vdW-DF3-opt1 predicts that the (010) surface of Pb5SnS6 (C2/m) (6.2 Å film) has a calculated energy band gap of 0.0 eV.